Computed values

1. Th(HSO4)2(SO4) in P-1: r²SCAN electrons per atom (filled shells, S 3p) 1.2, band centre from the valence band top (filled shells, S 3p) -6.34 eV, electrons per atom (filled shells, O 2p) 4.8, band centre from the valence band top (filled shells, O 2p) -3.04 eV
2. C₁₀H₇NS in P1̄: r2SCAN+rVV10 electrons per atom (filled shells, S 3p) 3.8, band centre from the valence band top (filled shells, S 3p) -3.43 eV